DFT results

We ran DD-PBE0 on HSE06 geometries on Au on Si's site in beta-Si3N4 (P63/m) (charge -2, spin 1/2, about C1 symmetry, nucleus: N with 2 Si at 1.65 Å and 1 Au at 2.06 Å, 2.06 Å from the atom with the most spin) and found that its isotropic ¹⁴N hfcc is 4.92 MHz, its axial part b of the ¹⁴N hyperfine interaction (A∥ = a_iso + 2b) is 3.50 MHz, its ¹⁴N nuclear quadrupole coupling constant is -1.27 MHz and its net spin within the atom's Voronoi cell is 0.061 electrons.

We ran HSE06 on r²SCAN geometries (VASP) on Sb on As's site at the intrinsic stacking fault on (111) in GaAs (F-43m) (charge 0, relative to its site in the bulk) (remark: not checked against measurements) and found that its relative defect energy ΔE at a hexagonal (h) site 0.4 Å from the fault mid-plane towards the anion-polar face is -0.023 eV and its site energy at 2.9 Å from the fault center toward the cation face (hexagonal stacking) is -0.016 eV.